Computed values

At the r²SCAN (our DFT code, on a learned potential's structure, cutoff ev: 500, mesh ang: 28, transmission mesh ang: 130) level, a (11-21) grain boundary in Ru with S in hole 1 and O in hole 3 shows an area-specific resistance of 0.971 fΩ m². According to HSE06+SOC, Ga for Si in plane 3 (site 1, with 4 Si as neighbours) at a contact of amorphous Ti0.50Si0.50 on Si, sample 7 has a segregation energy with respect to a bulk site of -1.07 eV and an electron injection barrier shift of 0.481 eV. According to the mean of r²SCAN and BEEF-vdW, an O-covered Ni monolayer on Ni/Cu(111) has an adsorption energy ΔE_O at θ = 1/4 ML of -2.47 eV and an energy of interchanging the first and second layers of the O-covered surface of 0.00 eV atom⁻¹. At the r²SCAN (our DFT code, unrelaxed) level, wide model 1 of the a-Ti0.50Si0.50/Si interface with B_Si in plane 3 (site 1, 4 Si in the first shell) shows a segregation energy with respect to a bulk site of -0.93 eV and an electron injection barrier shift of 0.178 eV. At the r²SCAN (VASP, free layers: 2, k points: 12, layers: 6, spin orbit: False) level, the O/Ru(0001) adsorption system shows an adsorption energy ΔE_O at θ = 1/4 ML of -3.16 eV and a ν⊥(O) at 1/4 ML of 495 cm-1. At the HSE06 level, Ge hopping along Si⁰-Si³⁺-O at a Si(110)/SiO2 interface, model D (entry 14: Si-Si 2.34 Å, Si-O-Si 127°) at -0.1% strain shows an E_form vs. the atom in crystalline Si of 3.68 eV. At the r2SCAN level, carbon replacing silicon at site 2 (surrounded by 2 Ge and 2 Si) in atomic layer 4 of sample 1 of an amorphous Ti0.62(Si,Ge)0.38 contact on Si0.5Ge0.5 shows an extra volume due to the impurity atom of -14.6 Å³, an energy change remaining after removal of the dopant of 0.00051 eV and a magnitude of the residual volume change after removing the dopant of 0.086 Å³. According to r²SCAN (VASP, relaxed, k points: 4), substitutional P on Si site 1 (1 Ti and 4 Si neighbors) in layer 2 of the a-Ti0.50Si0.50/Si interface (sample 7) has a segregation energy with respect to a bulk site of -0.41 eV, an electron injection barrier shift of -0.157 eV and an extra volume due to the impurity atom of -3.27 Å³. According to RPA (VASP), an oxygen adlayer on an Ir(111) slab strained by +5% has an adsorption energy ΔE_O at θ = 1/4 ML of -1.65 eV and a differential adsorption energy of oxygen on going from 1/4 to 1/2 monolayer of -1.39 eV. At the r²SCAN (CP2K, on a learned potential's structure, mesh ang: 28, transmission mesh ang: 130) level, a Σ17(410) grain boundary in Cu shows an area-specific resistance of 0.128 fΩ m². At the r2SCAN level, the Sb_Si defect with 1 Ti and 4 Si in its coordination shell at site 2 in plane 1 of the Si/a-Ti0.50Si0.50 junction (wide sample 9) shows an extra volume due to the impurity atom of 5.74 Å³, an energy change remaining after removal of the dopant of -0.046 eV and a magnitude of the residual volume change after removing the dopant of 2.0 Å³. According to r2SCAN, a Σ13(510) grain boundary in W with B in hole 1 and P for its roomy atom has a GB segregation energy E_seg per defect of -2.21 eV, a volume expansion per unit boundary area of 1.16 Å and an area-specific resistance of 1.056 fΩ m². At the HSE06+SOC level, a-Hf0.50Si0.50/Si interface model 3 with P_Si in plane 4 (site 1, 4 Si in the first shell) shows a segregation energy with respect to a bulk site of -0.4 eV and an electron injection barrier shift of -0.396 eV. According to r²SCAN (VASP, grain ang: 14, mesh ang: 45, relaxed ang: 9), a Σ11(113) grain boundary in Co with P for its tight atom has a GB segregation energy E_seg per defect of -0.2 eV. According to r²SCAN (VASP, free layers: 2, k points: 12, layers: 4), O on the Ni(111)-supported Co monolayer with an interlayer of Cu (slab strained by -2%) has an adsorption energy ΔE_O at θ = 1/4 ML of -2.75 eV and a change in work function at a coverage of 1/4 monolayer of 0.01 eV. At the LDA (CP2K, on a learned potential's structure) level, the Cu Σ5(100) twist boundary with O_i at interstitial site 2 and S_Cu at the tight site shows an area-specific resistance of 1.065 fΩ m².